{"formula": "clean W(110)", "case": "SiH2I2 adsorbed on a full inhibitor layer of aniline (bound by aniline → C6H6N* + ½ H2; 2.0 per nm²), 1.48 nm² supercell", "xc": "r²SCAN+rVV10", "shortest I–W distance between the molecule and the surface (I in the molecule, W in the surface) [Å]": 2.78, "shortest Si–W distance between the molecule and the surface (Si in the molecule, W in the surface) [Å]": 2.53, "vertical distance of the precursor's Si above the undisturbed layer's highest heavy atom [Å]": -0.3, "total Bader charge of the adsorbed molecule [e]": -1.10}